Simulation summary

isolated neutral Ru–Tl atom pair, lowest electronic state found, head-on collision, by centre-of-mass energy by scalar-relativistic CCSD(T) (remark: not checked against measurements; lacks spin-orbit coupling, which matters here) => classical turning point at 1 eV 2.068 Å, classical turning point at 3 eV 1.972 Å, classical turning point at 100 eV 1.250 Å
isolated neutral Re–Tl atom pair, lowest electronic state found, head-on collision, by centre-of-mass energy by scalar-relativistic MP2 (remark: not checked against measurements; lacks spin-orbit coupling, which matters here) => classical turning point at 10 eV 1.852 Å, classical turning point at 30 eV 1.592 Å, classical turning point at 100 eV 1.290 Å